DFT results

compound	system	theory	remark	estimated outward kinetic energy of the ejected N atom after a recoil of 7.563 eV [eV]	estimated outward kinetic energy of the ejected N atom after a recoil of 10.22 eV [eV]
initially bare Mo(100), then modified (added N: 7.6 per nm²)	recoil ejection of N from the surface, kick along the outward normal to the N atom, which has 4 N-Mo bonds to the surface and lies 0.03 Å below the highest atom, 0.79 nm² cell at 0 K	r2SCAN molecular dynamics	not checked against measurements	0.16	2.97